Hacac* → acac* + H* on the Ir(111) surface (Hacac: acetylacetone (enol), acac: acetylacetonate) was studied in RPBE//rev-vdW-DF2 (remark: the reactant is unbound in this method, so this means little), where its activation barrier from the adsorbed reactant equals 0.54 eV.